AlB2-type NbB₂, [1-100]–[11-20] shear strain: +2.25%
functional: PBEsol+DMFT
largest screened d-shell local moment in the paramagnetic phase: 0.083 Bohr magnetons
largest instantaneous d-electron local moment: 1.678 Bohr magnetons
quasiparticle mass enhancement factor m*/m_b: 1.061

D019 Fe₃Ga (#194), under uniaxial strain of -2% in the [0001] direction
functional: PBEsol+DMFT
largest screened d-shell local moment in the paramagnetic phase: 1.426 Bohr magnetons
largest instantaneous d-electron local moment: 2.163 Bohr magnetons
quasiparticle mass enhancement factor m*/m_b: 3.685

tetragonal Na₃MoO₄ (#121)
functional: PBEsol+DMFT
largest screened d-shell local moment in the paramagnetic phase: 0.799 Bohr magnetons
largest instantaneous d-electron local moment: 1.633 Bohr magnetons

MgHfNbAg (P4mm)
functional: PBEsol+DMFT
largest screened d-shell local moment in the paramagnetic phase: 0.143 Bohr magnetons
largest instantaneous d-electron local moment: 1.789 Bohr magnetons
quasiparticle mass enhancement factor m*/m_b: 1.086

cubic TiRhCoGa (#216)
functional: PBEsol+DMFT
largest screened d-shell local moment in the paramagnetic phase: 0.534 Bohr magnetons
largest instantaneous d-electron local moment: 1.548 Bohr magnetons
quasiparticle mass enhancement factor m*/m_b: 1.711

tetragonal AgCo₂AlTe₄ (#121)
functional: PBEsol+DMFT
remark: not the ground state
largest screened d-shell local moment in the paramagnetic phase: 1.091 Bohr magnetons
largest instantaneous d-electron local moment: 1.687 Bohr magnetons
quasiparticle mass enhancement factor m*/m_b: 2.585

orthorhombic MoNi₃ (#59)
functional: PBEsol+DMFT
largest screened d-shell local moment in the paramagnetic phase: 0.148 Bohr magnetons
largest instantaneous d-electron local moment: 1.794 Bohr magnetons
quasiparticle mass enhancement factor m*/m_b: 1.343

MnNi3Te2Se2 (Cmm2)
functional: PBEsol+DMFT
largest screened d-shell local moment in the paramagnetic phase: 0.572 Bohr magnetons
largest instantaneous d-electron local moment: 2.356 Bohr magnetons
quasiparticle mass enhancement factor m*/m_b: 1.286